First-principles data

formula; space group; system; method; remark; top zone-centre optical mode [cm^-1]
CaNi4O8; R-3m; uniaxial strain ∥ [0001]: -1.5%, transverse dimensions constant; PET-OMat-S (machine-learned potential); without LO-TO splitting; 622
ordered InP0.4Sb0.6; R3m; -; PET-MAD-S 1.6 (machine-learned potential); without LO-TO splitting; 311
NiAlP; F-43m; -; LDA; without LO-TO splitting; 326
BAl3N2P2; P3m1; -; HISS; without LO-TO splitting; 1294
Li2Cd2PSb; R3m; -; r2SCAN; without LO-TO splitting; 305
W5NbAl2; P-4m2; -; PET-OMAD-S (machine-learned potential); without LO-TO splitting; 335
HgBe3S3Se; R3m; -; HSE06; without LO-TO splitting; 653
SrTiPt2In; I-4m2; on the lattice of SrTiPt2Al; HSE06; without LO-TO splitting; 238